First-principles data

## ScCd<sub>3</sub>, (0001) thin film, t ≈ 10 Å, outermost Cd atoms replaced with Mg
HSEsol results
remark: doubtful: this k-mesh is coarse for a metal
work function φ: 4.02 eV

## NiAg(110) surface (Pm-3m), 17.0 Å thick
GGA-PBE results
density of states N(E) averaged over approximately E<sub>F</sub> ± 0.2 eV: 1.346 states/eV per atom
spin polarization around the Fermi energy: -68.87 %
maximum local spin moment: 0.499 Bohr magnetons

## In<sub>2</sub>CS(11-20) surface (P3m1), 7.6 Å thick
GGA-PBEsol results
calculated minimum direct band gap: 0.566 eV

## Cd<sub>5</sub>S<sub>3</sub>SeTe(11-20) surface (R3m), 4.2 Å thick
GGA-PBEsol results
surface energy σ: 0.28 J m⁻²

## NiCuAl2 (P4/mmm)
MACE-MPA-0 (machine-learned potential) results
E<sub>f</sub>: -0.43 eV per atom

## Al<sub>2</sub>GaB<sub>3</sub>N<sub>3</sub>P<sub>3</sub> (P31m)
GGA-PBE results
density: 3.425 g/cm3
mean nearest-neighbour distance: 1.780 Å
lattice constant a: 5.515 Å
unit cell dimension c: 5.357 Å
mean Al–neighbor distance (3 nearest neighbors): 1.910 Å
mean Ga–neighbor distance (3 nearest neighbors): 2.000 Å

## rhombohedral bismuth triiodide, free-standing 2D crystal, thickness of 2 layers
HSE06@PBE results
conduction band minimum below the vacuum level: 3.71 eV

## LiLa<sub>2</sub>TaO<sub>6</sub>(010) surface (P2<sub>1</sub>/c), 8.6 Å thick
HSE06@PBE results
E<sub>vac</sub> − E<sub>VBM</sub>: 6.56 eV

## corundum-type cobaltic oxide
HSE results
calculated VBM–CBM gap: 3.57 eV
measured: Co2O3 (phase not stated): band gap 1.8 eV (approximate value)

## lanthanum tantalate(100) surface (I-4m2), 8.0 Å thick
GGA-PBE results
calculated VBM–CBM gap: 3.45 eV

## ordered In<sub>0.5</sub>Al<sub>0.5</sub>N(10-10) surface (R-3m), 5.4 Å thick
rev-vdW-DF2 results
remark: doubtful: it includes the strain energy of another functional's geometry
surface energy σ: 1.93 J m⁻²

## ordered NbS<sub>0.5</sub>Se<sub>1.5</sub> (P3m1), N atom occupying a S lattice site (NS), 1/4 substitution
PBE+D3(BJ) results
ΔE<sub>sub</sub>: 1.41 eV